| Compound | Functional | C11 [GPa] | C12 [GPa] | C44 [GPa] |
|---|---|---|---|---|
| antifluorite Ag2Te | DFT-LDA | 69.04 | 76.43 | -6.71 |